Simulation summary

- hafnium zirconate (Pc), Mg$_{Hf}$–W$_{Hf}$ complex, polar orthorhombic phase, Hf and Zr in alternate (001) planes, charge -2, spin 1, about C1 symmetry, nucleus: W with 7 O at 2.02 to 2.29 Å, part of the defect and with the most spin: PBEsol on HSE06 geometries (remark: transition-metal guests' couplings missed their lab check; the orbital term is left out, and may be large; the isotropic part lacks core polarization) ¹⁸³W anisotropic HFCC (A∥ − A$_{iso}$)/2 9.23 MHz